Computed values

r2SCAN + Boltzmann transport with a constant mean free path predicts that AsLaPd in P6₃/mmc, No. 194 (r2SCAN structure) (remark: this method missed its lab check; the mean Hall coefficient's sign depends on the scattering that is assumed; the bands' parts of the mean Hall coefficient nearly cancel, so unequal scattering could change even its sign; so anisotropic that a polycrystal's value can lie far from the mean) has an ordinary Hall coefficient for B ∥ a and ωcτ ≪ 1 at 295 K (RH < 0 for electrons) of -14.4 ×10⁻¹⁰ m³/C, an ordinary weak-field Hall coefficient at 295 K with the field along the c axis (negative for electron-like carriers) of -13.0 ×10⁻¹⁰ m³/C and a direction-averaged initial slope dρ_H/dB of the ordinary Hall resistivity at 295 K (negative if electron-like) of -13.9 ×10⁻¹⁰ m³/C.
DFT-HSE06 gives oxygen vacancies in α-Ga₂O₃ (neutral) (remark: a lower structure may have been missed; this charge state may not be the stable one) a d(vacancy–Ga) for the closest Ga of 1.61 Å, a d(vacancy–Ga) for the 2nd nearest Ga of 1.65 Å and a vacancy–Ga distance (3rd to 4th nearest Ga atoms) of 2.19 Å.
DD-RSH-CAM predicts that a Cu atom occupying a Sb lattice site in rhombohedral Sb₂Te₃ in R-3m, No. 166 has a Cu–Te nearest-neighbour bond length for charge -2 of 2.59 Å and a displacement of Cu from the lattice site in charge state -2 of 1.08 Å.
DFT-HSE06 predicts that the molecular O₂ interstitial defect in amorphous InZnO (In/Zn = 1/2) (at a site beside a void where it rests at charge 0 as a triplet O2 molecule, with O bonded to Zn at 2.17 Å, Zn at 2.43 Å, and O bonded to no metal) (remark: a learned potential made the glass; not checked against measurements, and a related check on crystals missed; one site in one model) has a correlation energy U of 0.88 eV.
LAK on r2SCAN geometries predicts that an In atom (bonded to 5 O; to 6 O without the defect; 3.50 Å from the defect) at an O vacancy holding one H (charge -1; as H on metal; the missing O was bonded to 1 In, 2 Ga and 1 Zn; nearest metals Ga at 2.0 Å, Zn at 2.0 Å, Ga at 2.2 Å, In at 2.4 Å and Zn at 3.3 Å) in amorphous InGaZnO4 (remark: such values missed their lab check, which had only other elements; a learned potential made the glass; it may ionize in a larger cell; metals trap two of the electrons, and in HSE06 such forms are almost never as stable as charge +1) has a C_Q(¹¹⁵In) of -216 MHz.
DD-r2SCAN gives a H interstitial in zincblende TeZn (in its lowest form at each charge) (remark: not checked against measurements) an Ω_rel for q = +1 with EF at the valence-band maximum of 18.3 Å³, a relaxation volume in charge state +1 with the Fermi level at the conduction band minimum of 35.2 Å³, a linear strain dependence of the formation energy under in-plane biaxial tension on (001), defect charge +1, Fermi level pinned at the valence band edge of -53 meV/%, a strain derivative of the defect formation energy for uniaxial stress along [110] (tensile strain positive), charge state +1, EF at the VBM, minimum over defect orientations of -33 meV/% and a formation energy change per unit tensile strain under [110] uniaxial stress, highest value over orientations, q = +1, EF at the valence band maximum of -20 meV/%.
r2SCAN+rVV10 predicts that indium-doped wurtzite AlN (16.7% of cation sites) with dopants filling consecutive basal planes in turn (stress-free, Al40In8N48 cell) has an ε⊥^S (static, E ⊥ c) of 8.50 and a static dielectric tensor component ε33 at fixed strain of 9.57.
DFT (LDA) gives wz-Ga₀.₇₅Sc₀.₂₅N with a cation-site Gd concentration of 8.33% (stress-free, one quasi-random Ga32Sc12Gd4N48 cell) (remark: not checked against measurements) a kt² of 12.2 %.
transition-state theory on optB88-vdW//r2SCAN+rVV10 (no better than guessing on published processes) gives the initial uptake of tricarbonyl(cycloheptatriene)molybdenum after the inhibitor acetylacetone (enol) (100 Pa; a full layer wherever it stays) on clean Mo(110) surface versus an a-SiO₂ surface with 4.1 OH groups per nm² (precursor at 10 Pa) (remark: r2SCAN+rVV10 missed its lab check on sticking probabilities; first steps on ideal surfaces, not a film's selectivity; one patch of a glass that a learned potential made; the limits are for a further step that takes 1 s or no time; the slab has a lower form; this approach missed its lab check on selectivity; uptake on Mo(110) may be too high; uptake on SiO2 may be too low) a minimum log10 ratio of the uptake rate on Mo(110) to that on SiO₂ at 150 °C of -23.5, a minimum log10 ratio of the uptake rate on Mo(110) to that on SiO₂ at 250 °C of -17.8, a minimum log10 ratio of the uptake rate on Mo(110) to that on SiO₂ at 350 °C of -15.4, an upper limit of the log10 uptake-rate ratio Mo(110)/SiO₂ at 150 °C of -19.8, an upper limit of the log10 uptake-rate ratio Mo(110)/SiO₂ at 250 °C of -14.1 and an upper limit of the log10 uptake-rate ratio Mo(110)/SiO₂ at 350 °C of -10.3.
r2SCAN+rVV10 predicts that an unsupported (111) nanosheet comprising 2 cationic layers of orthorhombic Pca21-Hf₀.₅Zr₀.₅O₂ (polar axis c, Hf and Zr in alternate planes, with 4 H2O taken up on each face and 1 × (H⁺ taken off on the positive face and H⁺ added on the negative face) per 45 Å² cell) (remark: not checked against measurements) has a mean metal–OH distance for OH bonded to 2 metal atoms at the positive polar face of 2.19 Å, a mean atoms-in-molecules (AIM) charge of OH shared by 2 cations on the positively poled face of -0.70 e, a mean bond length ⟨d⟩ between H₂O and its 1 cation neighbour on the face with positive bound charge of 2.30 Å and a ⟨q_Bader⟩ for H₂O coordinated by 1 cation on the positive polar face of -0.01 e.
DFT-r2SCAN gives bicrystal of bcc Mo with interstitial O at the asymmetric Σ33 33.6° boundary (-2 -13 5)∥(-3 -3 2) (site ranked 2 of 90 from the most stable by a learned potential, 0.72 solute atoms per nm²) a closest O-Mo approach of 2.05 Å, a Bader charge on the oxygen solute of -1.25 e and a V_Voronoi(O solute) of 11.5 Å³.
r2SCAN+rVV10 predicts that the reaction O-H* + Hf(NMe2)4 → O-Hf(NMe2)3* + HNMe2 (Hf(NMe2)4 = tetrakis(dimethylamido)hafnium) at a full inhibitor layer of ethanol (bound by EtOH + OH* → C2H5O* + H2O; 5.4 per nm²), less one molecule per cell, on amorphous Al2O3 with 7.2 OH per nm² (1.11 nm² cell) (remark: not checked against measurements; one patch of a glass that a learned potential made; the slab has a lower form) has a ΔE_rxn (separated reactants → adsorbed products) of -0.26 eV and a reaction energy between isolated reactants and isolated products of 0.35 eV.
rev-vdW-DF2 predicts that an AlH(CH₃)₂ adsorbate on Al-terminated RuAl(100) bearing 16.7 O atoms nm⁻² (1.07 nm² cell) (remark: the surface itself rearranges; an adsorbed state may be short-lived; it may split as it lands; the layer has a lower arrangement that the search missed) has a nearest-neighbour distance from adsorbate Al to surface Al of 2.76 Å, a nearest surface Al distance from adsorbate C of 2.05 Å, a length of the longest Al-C bond within the adsorbed species of 2.33 Å and an intramolecular Al–H bond length of the adsorbed species of 1.59 Å.
detailed balance with unit sticking on rev-vdW-DF2 gives adsorbed MoCl₅ on Si-terminated tetragonal MoSi₂(112) (remark: this method missed its lab check on binding energies; some starts fell apart, so it may be short-lived) a lg(k_des/s⁻¹) at T = 200 °C of -18.0, a lg(k_des/s⁻¹) at T = 300 °C of -11.7 and a lg(k_des/s⁻¹) at T = 400 °C of -7.3.
rev-vdW-DF2//r2SCAN+rVV10 gives aniline adsorbed on O-precovered W(110) (θ = 0.5 ML, threefold hollows, 2×1 structure) (1.13 nm² cell) (remark: not checked against measurements) a molecular E_ads, negative for exothermic adsorption of -1.18 eV.
ωB97M-V//r2SCAN+rVV10 gives the reaction Al* + 3 F* + 2 SiCl4(g) → AlFCl2(g) + 2 SiFCl3(g) at the added Al atom (originally bonded to 5 F) on α-AlF₃(01-12) with one extra AlF₃ formula unit (1.92 nm² cell) (remark: r2SCAN+rVV10 missed its lab check on which materials etch) an overall energy of reaction per atom etched of 2.70 eV.